Computed values

| crystal | system | functional | remark | bonded Ir–H distance [Å] | minimum Ir–Ir bond length [Å] | upper end of the Ir–Ir bond-length range [Å] |
|---|---|---|---|---|---|---|
| bare Ir(111) | surface Ir atom (bonded to H and 9 Ir; level with the adsorbate-free surface's top heavy atom; one of 3 alike) beside the adsorbed product of the step Ru(EtCp)2 → C14H17Ru* + H* (Ru(EtCp)2 dissociates at a C-H bond of an ethyl's CH3), coverage 0.98 per nm² | r2SCAN+rVV10 | the product may have lower forms | 1.90 | 2.67 | 2.78 |